LiTa₃O₈(010) covered by HfH₂(112) by r2SCAN+rVV10 -> shortest interatomic distance across the interface 1.92 Å, potential step due to the interface dipole -1.60 eV
cubic C(111) covered by MgTe(101̄0) by r2SCAN+rVV10 -> shortest interatomic distance across the interface 2.13 Å